Calculated properties

r2SCAN meta-GGA gives Pt$_{3}$W (001) (Pmmn, #59) a surface energy per unit area of 2.01 J/m².
r²SCAN+rVV10 gives the (001) ThZr4Ti2TcSe16 surface (C2/m, No. 12) a surface energy per unit area of 0.16 J/m².
r2SCAN meta-GGA predicts that ordered Ge$_{0.75}$Si$_{0.25}$O$_{2}$ (101) (P2$_{1}$/c, #14) has a surface energy per unit area of 1.19 J/m².
r2SCAN meta-GGA predicts that Al$_{3}$CoTi$_{2}$ (102) (P4/mmm, #123) has a surface energy per unit area of 2.02 J/m².